Simulation summary

| Compound | System | Theory | Remark | Rice-Wang change in cleavage work per impurity atom (negative when embrittling), impurity left on the TaN side of the cleaved interface [eV] |
|---|---|---|---|---|
| Al at the Cu(111)/TaN(0001) coincidence interface with Ta-terminated WC-type TaN | one solute per 0.66 nm² of interface, lattice-matched at 4:3 surface cells with a 30° twist, mismatch strain of -0.6% and -0.6% taken up by TaN | DFT (PBEsol) | the same calculation in r2SCAN missed its lab check; an idealized interface, with no sites tried inside the TaN; the conductor would break within itself first | 0.79 |